Simulation summary

HISS gives SrLa7 [Immm] a theoretical band gap of 0.00 eV. LDA gives a film with its surfaces parallel to the (10-10) planes of Sc2Co3Al (around 9 Å in thickness, indices relative to the ordered structure's axes, outermost Co exchanged for Ir) an electronic DOS in a window of about ±0.2 eV centered on the Fermi energy of 1.148 states/eV per atom, a spin polarization near EF of -7.03 % and a max. atomic spin moment ms of 0.139 Bohr magnetons. r²SCAN predicts that the Ti2TaNi (110) surface [P4/mmm] (thickness t = 8.4 Å) has a surface energy of 2.18 J/m^2. r²SCAN predicts that a neutral platinum vacancy defect (site 1 of 4) in Ta2Pt9Ag [P4/mmm] (24-atom supercell, referenced to the pure elements) has a defect formation energy of 1.42 eV.